First-principles data

| crystal | symmetry | theory | E_f [eV/atom] |
|---|---|---|---|
| rhombohedral silver ruthenium oxide Ag4RuO5 | R-3m | r2SCAN meta-GGA | -0.27 |
| tetragonal C1 O5 Te1 | P4/nmm | r²SCAN+rVV10 | -0.84 |